Within DFT-r2SCAN, OsGa2 (Fddd) is found to have a G_Hill of 107.8 GPa, a Young's modulus (Voigt–Reuss–Hill average) of 274.9 GPa, a Poisson's ratio from the Hill-averaged bulk and shear moduli of 0.275, a v_L (polycrystal) of 5.186 km/s and a polycrystalline transverse sound velocity of 2.890 km/s.
Within DFT-HSE06, BaNiS2O8 (R-3) (keeping the BaNiSe2O8 lattice) is found to have a largest on-site spin moment of 1.795 Bohr magnetons and a median optical transition energy of 15.26 eV.
Within HSE06+D3, C8H20AuF6N4P (C2/m) (at 2 GPa) (remark: doubtful: the k-points may have missed a band edge, or a crossing of bands) is found to have a theoretical smallest direct gap of 4.828 eV.
Within DFT-r2SCAN, Ag2SiTe3 (Cm) (shear strain of +6.75% between the [100] and [010] directions) is found to have a mean nearest-neighbour distance of 2.596 Å, a shortest Te–neighbor distance in the first coordination shell of 2.477 Å and a longest Te bond length in the first coordination shell of 3.147 Å.
Within DFT-PBEsol, Ba2ScTaO6 (P4/mmm) (-1% uniaxial strain along [001]) is found to have a lowest optical-branch frequency at the BZ center (negative for an imaginary mode) of -70.54 cm^-1.
TlGeP (P3m1) was studied in DFT-HSE06, where its density of states within about 0.2 eV of the Fermi energy equals 0.011 states/eV per atom.
Within DFT-PBEsol, LuGaO3 (Imma) is found to have a compression modulus of 184 GPa.
Within rMS-RPBEl, La3GeN (Pm-3m) is found to have a V/N of 25.3 Å3/atom.